Computed values

Calculations on ordered Sr0.75Ca0.25AuAs (space group #12) with DFT (PBEsol) (remark: doubtful: the cell and its end members may not have kept one structure) yield a mixing energy relative to SrAuAs and CaAuAs in the P63/mmc structure of 3.724 meV/atom.
Calculations on ordered Sr0.25Ca0.75AuAs (space group #12) with DFT (PBEsol) (remark: doubtful: the cell and its end members may not have kept one structure) yield a mixing energy relative to SrAuAs and CaAuAs in the P63/mmc structure of 3.434 meV/atom.
With DFT (PBEsol), we obtain for SrCaAu2As2 (space group Imm2) (remark: doubtful: the cell and its end members may not have kept one structure) a mixing energy relative to SrAuAs and CaAuAs in the P63/mmc structure of 8.078 meV/atom.